Computed values

Task: estimate the DFT-r2SCAN result for Sn₂MnO₅ (space group Cmcm).
Answer: total magnetic moment per atom 0.00 μB/atom

Task: estimate the r²SCAN+D3(BJ) result for VCl₂I₂ (space group Cmmm) (at the lattice parameters of TaCl₂I₂).
Answer: total magnetic moment per atom 0.20 μB/atom